Within r²SCAN, an O atom (bonded to 2 In, 1 Ga and 1 Zn; 2.73 Å from the defect) at an O vacancy holding one H (charge -1; as H on metal; the missing O was bonded to 1 In, 2 Ga and 1 Zn; nearest metals Zn at 2.1 Å, In at 2.2 Å, Ga at 2.2 Å, Ga at 2.8 Å and Zn at 3.1 Å) in amorphous In-Ga-Zn oxide (In:Ga:Zn = 1:4:1) (remark: not checked against measurements; a learned potential made the glass; it may ionize in a larger cell; metals trap two of the electrons, and in HSE06 such forms are almost never as stable as charge +1; without the cell's charged background, about 0.2 eV higher per unit of positive charge; with the core hole its sign may differ) is found to have an initial-state chemical shift of the O 1s binding energy from its mean in the defect-free film of -0.59 eV and a change in the atom's initial-state O 1s binding energy on introducing the defect of -0.30 eV. An O atom (bonded to 1 Ga and 2 Zn; 2.66 Å from the defect) at interstitial H (charge -1; as H on metal; nearest metals Ga at 1.6 Å, Zn at 2.2 Å, Zn at 2.8 Å, Ga at 2.9 Å and Ga at 3.0 Å) in non-crystalline Ga-Zn oxide of metal composition Ga:Zn = 5:1 was studied in r²SCAN (remark: not checked against measurements; a learned potential made the glass; usually not the lowest form at this charge; without the cell's charged background, about 0.2 eV higher per unit of positive charge; with the core hole its sign may differ), where its initial-state chemical shift of the O 1s binding energy from its mean in the defect-free film equals -0.41 eV and its change in the atom's initial-state O 1s binding energy on introducing the defect equals 0.04 eV. An O atom (bonded to 1 Ga and 2 Zn; 2.93 Å from the defect) at an O vacancy holding one H (charge +1; as H on metal; the missing O was bonded to 1 Ga and 2 Zn; nearest metals Zn at 2.0 Å, Ga at 2.1 Å, Zn at 2.3 Å, Ga at 2.9 Å and Ga at 3.2 Å) in non-crystalline Ga-Zn oxide of metal composition Ga:Zn = 1:1 was studied in r²SCAN (remark: not checked against measurements; a learned potential made the glass; without the cell's charged background, about 0.2 eV higher per unit of positive charge; with the core hole its sign may differ), where its initial-state chemical shift of the O 1s binding energy from its mean in the defect-free film equals 0.12 eV and its change in the atom's initial-state O 1s binding energy on introducing the defect equals 0.27 eV. Within r²SCAN, an O atom (bonded to 2 In and 2 Zn; 2.87 Å from the defect) at an O vacancy holding one H (charge +1; as H on metal; the missing O was bonded to 4 Zn; nearest metals Zn at 1.9 Å, Zn at 1.9 Å, Zn at 2.4 Å, Zn at 3.1 Å and Zn at 3.2 Å) in non-crystalline In-Zn oxide of metal composition In:Zn = 1:2 (remark: not checked against measurements; a learned potential made the glass; without the cell's charged background, about 0.2 eV higher per unit of positive charge; with the core hole its sign may differ) is found to have an initial-state chemical shift of the O 1s binding energy from its mean in the defect-free film of 0.05 eV and a change in the atom's initial-state O 1s binding energy on introducing the defect of -0.06 eV. An O atom (bonded to 3 In and 1 Ga; 2.19 Å from the defect) at interstitial H (charge -1; as a hydroxyl; nearest metals Ga at 2.4 Å, In at 2.6 Å, In at 2.7 Å, In at 2.8 Å and In at 2.9 Å) in non-crystalline In-Ga oxide of metal composition In:Ga = 3:1 was studied in r²SCAN (remark: not checked against measurements; a learned potential made the glass; metals trap two of the electrons, and in HSE06 such forms are almost never as stable as charge +1; includes a lasting rearrangement of the glass; without the cell's charged background, about 0.2 eV higher per unit of positive charge; with the core hole its sign may differ), where its initial-state chemical shift of the O 1s binding energy from its mean in the defect-free film equals -0.50 eV and its change in the atom's initial-state O 1s binding energy on introducing the defect equals -0.05 eV. Within r²SCAN, an O atom (bonded to 3 In; 3.63 Å from the defect) at interstitial H (charge -1; as a hydroxyl; nearest metals Ga at 2.5 Å, In at 2.7 Å, Ga at 3.1 Å, In at 3.2 Å and Ga at 3.2 Å) in non-crystalline In-Ga oxide of metal composition In:Ga = 1:2 (remark: not checked against measurements; a learned potential made the glass; the structure isn't a minimum in HSE06; metals trap two of the electrons, and in HSE06 such forms are almost never as stable as charge +1; includes a lasting rearrangement of the glass; without the cell's charged background, about 0.2 eV higher per unit of positive charge; with the core hole its sign may differ) is found to have an initial-state chemical shift of the O 1s binding energy from its mean in the defect-free film of -0.48 eV and a change in the atom's initial-state O 1s binding energy on introducing the defect of -0.67 eV. Within r²SCAN, an O atom (bonded to 3 In; 2.42 Å from the defect) at an O vacancy (charge 0; the missing O was bonded to 4 In; nearest metals In at 1.8 Å, In at 2.0 Å, In at 2.4 Å, In at 2.7 Å and In at 3.6 Å) in In-Ga-Zn oxide (amorphous, 4:1:1 metal atomic ratio) (remark: not checked against measurements; a learned potential made the glass; it may ionize in a larger cell; with the core hole its sign may differ) is found to have an initial-state chemical shift of the O 1s binding energy from its mean in the defect-free film of -0.19 eV and a change in the atom's initial-state O 1s binding energy on introducing the defect of 0.27 eV. An O atom (bonded to 3 In and 1 Zn; 3.56 Å from the defect) at an O vacancy with one H 2.6 Å away (charge -1; as H on metal; the missing O was bonded to 3 In; the metals nearest to the vacant site are In at 1.9 Å, In at 2.2 Å, In at 2.3 Å, In at 2.9 Å and Zn at 3.2 Å) in In-Ga-Zn oxide (amorphous, 10:1:1 metal atomic ratio) was studied in r²SCAN (remark: not checked against measurements; a learned potential made the glass; it may ionize in a larger cell; metals trap two of the electrons, and in HSE06 such forms are almost never as stable as charge +1; without the cell's charged background, about 0.2 eV higher per unit of positive charge; with the core hole its sign may differ), where its initial-state chemical shift of the O 1s binding energy from its mean in the defect-free film equals 0.12 eV and its change in the atom's initial-state O 1s binding energy on introducing the defect equals -0.25 eV. Within r²SCAN, an O atom (bonded to 1 In, 1 Ga and 1 Zn; 3.91 Å from the defect) at interstitial H (charge -1; as H on metal; nearest metals In at 1.7 Å, Ga at 1.8 Å, Ga at 2.5 Å, Zn at 3.1 Å and Ga at 3.4 Å) in In-Ga-Zn oxide (amorphous, 1:2:1 metal atomic ratio) (remark: not checked against measurements; a learned potential made the glass; usually not the lowest form at this charge; includes a lasting rearrangement of the glass; without the cell's charged background, about 0.2 eV higher per unit of positive charge; with the core hole its sign may differ) is found to have an initial-state chemical shift of the O 1s binding energy from its mean in the defect-free film of -0.42 eV and a change in the atom's initial-state O 1s binding energy on introducing the defect of -0.27 eV. Within r²SCAN, an O atom (bonded to 2 In and 1 Ga; 3.51 Å from the defect) at interstitial H (charge -1; as a hydroxyl; nearest metals Ga at 2.5 Å, In at 2.6 Å, In at 2.7 Å, In at 3.0 Å and In at 3.2 Å) in In-Ga-Zn oxide (amorphous, 2:3:1 metal atomic ratio) (remark: not checked against measurements; a learned potential made the glass; it may ionize in a larger cell; metals trap two of the electrons, and in HSE06 such forms are almost never as stable as charge +1; without the cell's charged background, about 0.2 eV higher per unit of positive charge; with the core hole its sign may differ) is found to have an initial-state chemical shift of the O 1s binding energy from its mean in the defect-free film of -0.12 eV and a change in the atom's initial-state O 1s binding energy on introducing the defect of 0.32 eV. An O atom (bonded to 4 Zn; 3.11 Å from the defect) at interstitial H (charge +1; as a hydroxyl; nearest metals Zn at 2.5 Å, Zn at 2.5 Å, Ga at 2.7 Å, Zn at 2.9 Å and Zn at 3.3 Å) in non-crystalline Ga-Zn oxide of metal composition Ga:Zn = 1:5 was studied in r²SCAN (remark: not checked against measurements; a learned potential made the glass; without the cell's charged background, about 0.2 eV higher per unit of positive charge; with the core hole its sign may differ), where its initial-state chemical shift of the O 1s binding energy from its mean in the defect-free film equals 0.64 eV and its change in the atom's initial-state O 1s binding energy on introducing the defect equals 0.07 eV. An O atom (bonded to 3 In; 3.30 Å from the defect) at an O vacancy (charge 0; the missing O was bonded to 4 In; nearest metals In at 1.9 Å, In at 2.0 Å, In at 2.4 Å, In at 2.5 Å and In at 3.6 Å) in amorphous In2O3 was studied in r²SCAN (remark: not checked against measurements; a learned potential made the glass; it may ionize in a larger cell; with the core hole its sign may differ), where its initial-state chemical shift of the O 1s binding energy from its mean in the defect-free film equals 0.29 eV and its change in the atom's initial-state O 1s binding energy on introducing the defect equals 0.06 eV. An O atom (bonded to 3 In and 1 Zn; 2.50 Å from the defect) at an O vacancy (charge 0; the missing O was bonded to 2 In and 2 Zn; nearest metals Zn at 1.6 Å, Zn at 1.8 Å, In at 1.8 Å, In at 2.5 Å and Zn at 3.7 Å) in In-Ga-Zn oxide (amorphous, 3:1:1 metal atomic ratio) was studied in r²SCAN (remark: not checked against measurements; a learned potential made the glass; with the core hole its sign may differ), where its initial-state chemical shift of the O 1s binding energy from its mean in the defect-free film equals 0.22 eV and its change in the atom's initial-state O 1s binding energy on introducing the defect equals 0.43 eV. An O atom (bonded to 3 In and 1 Zn; 3.01 Å from the defect) at an O vacancy (charge 0; the missing O was bonded to 4 In; nearest metals In at 1.9 Å, In at 2.3 Å, In at 2.5 Å, In at 2.7 Å and Zn at 3.1 Å) in non-crystalline In-Zn oxide of metal composition In:Zn = 5:1 was studied in r²SCAN (remark: not checked against measurements; a learned potential made the glass; it may ionize in a larger cell; with the core hole its sign may differ), where its initial-state chemical shift of the O 1s binding energy from its mean in the defect-free film equals 0.28 eV and its change in the atom's initial-state O 1s binding energy on introducing the defect equals 0.43 eV. An O atom (bonded to 3 In; 3.04 Å from the defect) at an O vacancy holding one H (charge -1; as H on metal; the missing O was bonded to 2 In, 1 Ga and 1 Zn; nearest metals Ga at 2.1 Å, In at 2.1 Å, Zn at 2.5 Å, In at 2.5 Å and In at 3.6 Å) in amorphous In-Ga-Zn oxide (In:Ga:Zn = 3:2:1) was studied in r²SCAN (remark: not checked against measurements; a learned potential made the glass; metals trap two of the electrons, and in HSE06 such forms are almost never as stable as charge +1; includes a lasting rearrangement of the glass; without the cell's charged background, about 0.2 eV higher per unit of positive charge; with the core hole its sign may differ), where its initial-state chemical shift of the O 1s binding energy from its mean in the defect-free film equals -0.61 eV and its change in the atom's initial-state O 1s binding energy on introducing the defect equals -0.32 eV. An O atom (bonded to 2 Ga and 1 Zn; to 1 In, 2 Ga and 1 Zn without the defect; 3.11 Å from the defect) at an O vacancy with one H 4.2 Å away (charge -1; as H on metal; the missing O was bonded to 2 In and 1 Zn; the metals nearest to the vacant site are In at 1.6 Å, In at 1.8 Å, Zn at 2.2 Å, Zn at 2.6 Å and In at 3.4 Å) in low-density non-crystalline InGaZnO4 (mass density 5.24 g/cm³) was studied in r²SCAN (remark: not checked against measurements; a learned potential made the glass; metals trap two of the electrons, and in HSE06 such forms are almost never as stable as charge +1; without the cell's charged background, about 0.2 eV higher per unit of positive charge; with the core hole its sign may differ), where its initial-state chemical shift of the O 1s binding energy from its mean in the defect-free film equals -0.06 eV and its change in the atom's initial-state O 1s binding energy on introducing the defect equals 0.14 eV. An O atom (neighbours In at 2.02 Å (which has 4 O), In at 2.09 Å (5 O), In at 2.12 Å (4 O); 3.28 Å from the defect) at interstitial H (charge -1; as H on metal; nearest metals In at 1.8 Å, In at 2.0 Å, Ga at 2.7 Å, In at 3.5 Å and In at 3.6 Å) in non-crystalline In-Ga oxide of metal composition In:Ga = 2:1 was studied in r²SCAN (remark: not checked against measurements; a learned potential made the glass; usually not the lowest form at this charge; includes a lasting rearrangement of the glass; without the cell's charged background, about 0.2 eV higher per unit of positive charge; with the core hole its sign may differ), where its initial-state chemical shift of the O 1s binding energy from its mean in the defect-free film equals 0.57 eV and its change in the atom's initial-state O 1s binding energy on introducing the defect equals 0.39 eV. An O atom (bonded to 2 Ga and 2 Zn; 3.10 Å from the defect) at interstitial H (charge -1; as a hydroxyl; nearest metals Zn at 2.5 Å, Zn at 2.6 Å, Ga at 2.7 Å, Zn at 2.7 Å and Ga at 2.7 Å) in non-crystalline Ga-Zn oxide of metal composition Ga:Zn = 1:2 was studied in r²SCAN (remark: not checked against measurements; a learned potential made the glass; metals trap two of the electrons, and in HSE06 such forms are almost never as stable as charge +1; includes a lasting rearrangement of the glass; without the cell's charged background, about 0.2 eV higher per unit of positive charge; with the core hole its sign may differ), where its initial-state chemical shift of the O 1s binding energy from its mean in the defect-free film equals 0.42 eV and its change in the atom's initial-state O 1s binding energy on introducing the defect equals -0.09 eV. Within r²SCAN, an O atom (bonded to 4 In; 2.74 Å from the defect) at an O vacancy (charge +2; the missing O was bonded to 2 In and 2 Zn; nearest metals Zn at 2.1 Å, Zn at 2.5 Å, In at 2.5 Å, Zn at 2.9 Å and In at 2.9 Å) in non-crystalline In-Zn oxide of metal composition In:Zn = 1:3 (remark: not checked against measurements; a learned potential made the glass; includes a lasting rearrangement of the glass; without the cell's charged background, about 0.2 eV higher per unit of positive charge; with the core hole its sign may differ) is found to have an initial-state chemical shift of the O 1s binding energy from its mean in the defect-free film of 0.19 eV and a change in the atom's initial-state O 1s binding energy on introducing the defect of 0.19 eV. Within r²SCAN, an O atom (bonded to 2 In and 2 Zn; 3.02 Å from the defect) at an O vacancy with one H 4.6 Å away (charge -1; as H on metal; the missing O was bonded to 3 In and 1 Zn; the metals nearest to the vacant site are In at 1.7 Å, In at 2.3 Å, In at 2.5 Å, In at 2.5 Å and Zn at 3.5 Å) in amorphous In-Zn oxide (In:Zn = 1:1) (remark: not checked against measurements; a learned potential made the glass; it may ionize in a larger cell; metals trap two of the electrons, and in HSE06 such forms are almost never as stable as charge +1; without the cell's charged background, about 0.2 eV higher per unit of positive charge; with the core hole its sign may differ) is found to have an initial-state chemical shift of the O 1s binding energy from its mean in the defect-free film of 0.41 eV and a change in the atom's initial-state O 1s binding energy on introducing the defect of 0.35 eV. An O atom (bonded to 1 Ga and 3 Zn; 2.64 Å from the defect) at an O vacancy holding one H (charge +1; as H on metal; the missing O was bonded to 2 In and 2 Zn; nearest metals Zn at 1.9 Å, Zn at 2.0 Å, In at 2.2 Å, In at 2.4 Å and Ga at 3.3 Å) in In-Ga-Zn oxide (amorphous, 5:1:3 metal atomic ratio) was studied in r²SCAN (remark: not checked against measurements; a learned potential made the glass; without the cell's charged background, about 0.2 eV higher per unit of positive charge; with the core hole its sign may differ), where its initial-state chemical shift of the O 1s binding energy from its mean in the defect-free film equals 0.37 eV and its change in the atom's initial-state O 1s binding energy on introducing the defect equals -0.26 eV. An O atom (bonded to 1 Ga and 2 Zn; 3.72 Å from the defect) at an O vacancy (charge 0; the missing O was bonded to 1 In and 3 Zn; nearest metals In at 1.8 Å, Zn at 1.9 Å, Zn at 2.1 Å, Zn at 2.7 Å and Zn at 3.7 Å) in In-Ga-Zn oxide (amorphous, 5:1:6 metal atomic ratio) was studied in r²SCAN (remark: not checked against measurements; a learned potential made the glass; with the core hole its sign may differ), where its initial-state chemical shift of the O 1s binding energy from its mean in the defect-free film equals 0.10 eV and its change in the atom's initial-state O 1s binding energy on introducing the defect equals 0.26 eV. An O atom (bonded to 2 Ga and 1 Zn; 2.91 Å from the defect) (the higher in shift of 2 such) at an O vacancy with two H 3.4 and 5.8 Å away (charge +2; as one H on metal and a hydroxyl; the missing O was bonded to 2 Ga and 1 Zn; the metals nearest to the vacant site are Ga at 1.7 Å, Ga at 2.0 Å, Zn at 2.2 Å, Ga at 3.3 Å and Zn at 3.4 Å) in non-crystalline Ga-Zn oxide of metal composition Ga:Zn = 2:1 was studied in r²SCAN (remark: not checked against measurements; a learned potential made the glass; includes a lasting rearrangement of the glass; without the cell's charged background, about 0.2 eV higher per unit of positive charge; with the core hole its sign may differ), where its initial-state chemical shift of the O 1s binding energy from its mean in the defect-free film equals -0.07 eV and its change in the atom's initial-state O 1s binding energy on introducing the defect equals -0.17 eV. An O atom (bonded to 3 In and 1 Zn; 3.95 Å from the defect) at interstitial H (charge +1; as a hydroxyl; nearest metals Zn at 2.3 Å, In at 2.6 Å, In at 2.7 Å, In at 2.7 Å and In at 2.8 Å) in non-crystalline In-Zn oxide of metal composition In:Zn = 2:1 was studied in r²SCAN (remark: not checked against measurements; a learned potential made the glass; the structure isn't a minimum in HSE06; without the cell's charged background, about 0.2 eV higher per unit of positive charge; with the core hole its sign may differ), where its initial-state chemical shift of the O 1s binding energy from its mean in the defect-free film equals 0.38 eV and its change in the atom's initial-state O 1s binding energy on introducing the defect equals 0.14 eV.